Calculated properties

| compound | symmetry | method | result |
|---|---|---|---|
| orthorhombic CaPtGe | No. 62 | r2SCAN | density ρ 8.69 g cm⁻³; decomposition energy (negative if stable) -20 meV per atom; cohesive energy (E_coh) 4.86 eV atom⁻¹; DOS at E_F 0.41 per eV per atom |
| Ag2HgSiSe4 | I-42m | r2SCAN | density ρ 6.10 g cm⁻³; decomposition energy (negative if stable) 16 meV per atom; cohesive energy (E_coh) 2.94 eV atom⁻¹ |